| formula | space group | system | method | remark | result |
|---|---|---|---|---|---|
| luzonite Ga0.75Al0.25As | P-43m | point defect Pt_Al, atomically ordered alloy | r2SCAN with HSE06 band edges | a lower state may be missing | zero-phonon line (ZPL) for hole capture at q = -1 0.85 eV |
| ordered Mg0.125Zn0.875Se | F-43m | point defect W_i, atomically ordered alloy | HSE | a lower state may be missing; this method missed its lab check on levels | zero-phonon line for electron capture in charge state +3 1.60 eV; Franck–Condon shift for electron capture at charge +3 0.29 eV; ⟨ħω⟩ (e⁻ capture, initial q = +3) 22 meV; lower-bound estimate of the Huang–Rhys parameter S for electron trapping in charge state +3 13.3; classical energy barrier to non-radiative electron capture by the defect in charge state +3 1.45 eV; photoluminescence peak energy for radiative recombination of a conduction-band electron with the defect in charge state +3 1.31 eV |